Simulation summary

Q: What does r2SCAN+rVV10 on rev-vdW-DF2 geometries give for an ordered monolayer of the aminosilane C14H16F17NSi (O-H* + R-SiMe2(NMe2) → O-SiMe2R* + HNMe2, R = 1H,1H,2H,2H-perfluorodecyl) on hydroxylated monoclinic HfO$_{2}$($\bar{1}$11) with terminal and bridging OH densities of 2.3 and 2.3 nm⁻² respectively (surface density 2.29 molecules per nm², 1 in each cell) (remark: this kind of calculation missed its lab check; such changes were mostly too negative)?
A: The change in work function on coating (the step in the vacuum level, with no band bending) is 0.86 eV.

Task: estimate the TASK on r2SCAN+rVV10 geometries result for a short-circuited Al(001)/PbZr$_{0.5}$Ti$_{0.5}$O$_{3}$(001)/Al(001) capacitor with a tetragonal P4mm film (16 cation planes thick, ending in (Zr,Ti)O2 below and PbO above, ordered alloy, fcc Al strained to fit the film, abrupt single-domain model, at the top electrode) (remark: the same calculation in r2SCAN+rVV10 missed its lab check; an electrode reconstructed; carriers spilled into the film in r2SCAN+rVV10, so barriers and fields reflect a pinned band edge, not the interface; includes any change in the interface's bonding).
Answer: change in the electron barrier on polarization switching (pointing away from the electrode minus toward it) 0.48 eV

Q: What does PBEsol ΔSCF on r2SCAN+rVV10 geometries give for an O atom (in CHO2; bonded to C, and to Zn of the surface; one of 2 alike) of reacted HCOOH (split into CHO2 (on Zn) and H (on O)) on wurtzite (B4) ZnO with a bare (10$\bar{1}$0) surface (at a coverage of 0.75/nm²) (remark: other products may be lower)?
A: The core-level O 1s binding energy (from the vacuum level of the adsorbate-free surface, calibrated to one measured line) is 537.37 eV and the core-level O 1s binding-energy shift (relative to the substrate's own line) is 1.76 eV.

Q: What does RPBE on r2SCAN geometries give for cadmium incorporated on the nickel sublattice in Ni$_{2}$Al$_{3}$ intermetallic (P$\bar{3}$m1) (element-rich limits at μ$_{i}$ = μ$_{i}$(pure element) or where a vacancy formation energy reaches zero, other compounds neglected) (remark: not checked against measurements)?
A: The solution energy (Ni-rich, Cd from bulk Cd) is 2.57 eV and the solution energy (Al-rich, Cd from bulk Cd) is 1.08 eV.